Calculated properties

[DD-r²SCANH] Sc2O3 (Pna21): calculated bandgap = 7.02 eV [experiment: Sc2O3 (Ia-3): band gap = 6.0 eV (approximate)]